Computed values

formula; case; theory; remark; ¹⁷O NMR quadrupolar coupling parameter C_Q [MHz]
amorphous InGaZnO4 of low density (5.53 g/cm³); O atom (bonded to 2 In and 2 Zn at 1.96 to 2.16 Å), defect-free, quenched sample 2; LAK on r²SCAN geometries; "such values missed their lab check; a learned potential made the glass"; 1.71